Simulation summary

We ran r2SCAN on the sodium palladium fluoride Na6PdF12 (P-1) and found that its computed band gap is 0.90 eV.
We ran r2SCAN on the Ti-Co-Ni compound Ti6CoNi5 (C2/m) and found that its density of states at the Fermi level is 0.75 per eV per atom.
When GdAlO3 (Imma) is calculated with r2SCAN, the magnetic moment is 0.00 μB/atom.
We ran r2SCAN+U on the nickel chromium oxide Ni3Cr10O18 (P-3) and found that its 3d orbital population per Ni atom (occupied states) is 8.2, its centre of gravity of the occupied Ni 3d states with respect to the top of the valence band is -3.20 eV, its 3d orbital population per Cr atom (occupied states) is 4.1, its centre of gravity of the occupied Cr 3d states with respect to the top of the valence band is -2.38 eV, its 2p orbital population per O atom (occupied states) is 5.0 and its centre of gravity of the occupied O 2p states with respect to the top of the valence band is -3.74 eV.